DFT results

According to r2SCAN+rVV10, adsorbed NH on a fluorinated monoclinic HfO2 (-111) surface carrying 18.3 F atoms per nm² (associative (non-dissociative) adsorption at 0.76 nm⁻²) (remark: the surface is metastable, as it has a lower form; a bond of the surface opens) has a shortest bond from adsorbate N to surface Hf of 2.21 Å, a shortest bond from adsorbate N to surface O of 1.46 Å and a largest change in nitrogen-hydrogen bond length on adsorption of -0.018 Å.